Computed values

At the r2SCAN meta-GGA level, a (11-20)-oriented surface of AcCsS2 (No. 160) (slab thickness = 8.8 Å) shows a CBM depth below vacuum of 1.29 eV.
According to DFT-LDA, a (10-11)-oriented surface of Cs2Sb2Al2O7 (No. 164) (slab thickness = 8.7 Å) has a CBM depth below vacuum of 3.05 eV.
According to PBEsol+D3(BJ), a sheet of SnTeS4 (P2/m) (4 layers) has a CBM depth below vacuum of 5.21 eV.
At the r²SCAN+D3(BJ) level, a (11-20)-oriented surface of HgCd2Se2Te (No. 156) (slab thickness = 6.6 Å) shows a CBM depth below vacuum of 3.97 eV.
According to r2SCAN meta-GGA, a (010)-oriented surface of NbCeO4 (No. 15) (slab thickness = 5.6 Å) has a CBM depth below vacuum of 3.74 eV.
According to DFT-LDA, a (11-20)-oriented surface of ordered AlAs0.6Sb0.4 (No. 160) (slab thickness = 6.2 Å) has a CBM depth below vacuum of 5.16 eV.
At the HISS level, a (001)-oriented surface of BeRbI3 (No. 12) (slab thickness = 12.0 Å) shows a CBM depth below vacuum of 1.42 eV.
At the HSE06 hybrid DFT level, a (100)-oriented surface of perovskite GaYO3 (No. 62) (slab thickness = 8.3 Å) shows a CBM depth below vacuum of 2.92 eV.
According to DFT (PBEsol), a (010)-oriented surface of W2SrO6 (No. 12) (slab thickness = 8.8 Å) has a CBM depth below vacuum of 4.34 eV.
At the HSE06 hybrid DFT level, a (100)-oriented surface of Ag2S3 (No. 43) (slab thickness = 9.0 Å) shows a CBM depth below vacuum of 4.49 eV.
According to HSE06 hybrid DFT, a sheet of HfMo2O8 has a CBM depth below vacuum of 5.23 eV.
At the HLE17 level, a (11-20)-oriented surface of PtRbCsC2 (No. 156) (slab thickness = 11.0 Å) shows a CBM depth below vacuum of 1.35 eV.
According to SCAN, a (11-20)-oriented surface of LaSrAsS (No. 160) (slab thickness = 6.5 Å) has a CBM depth below vacuum of 2.90 eV.
At the r²SCAN+D3(BJ) level, a (110)-oriented surface of ordered InP0.5Sb0.5 (No. 122) (slab thickness = 8.8 Å) shows a CBM depth below vacuum of 3.77 eV.
At the HSE06 hybrid DFT level, the (100) surface of B5As3Sb2 (C2) (11.7 Å film) shows a CBM depth below vacuum of 4.95 eV.
At the WC level, the (010) surface of GaAlAsSb (Pmm2) (14.6 Å film) shows a CBM depth below vacuum of 4.12 eV.